Calculated properties

r²SCAN gives Co substituting for Si at the Σ5 (210)[001] symmetric tilt grain boundary in fluorite NiSi2 (most stable site, one solute atom per 1.30 nm²) a closest Co-Si separation at the solute atom of 2.29 Å, a closest Co-Ni separation at the solute atom of 2.47 Å, a q_Bader of the Co solute of -0.28 e, a Hirshfeld magnetic moment on the Co solute atom of 0.00 Bohr magnetons and a volume of the Voronoi polyhedron around the Co solute of 12.6 Å^3.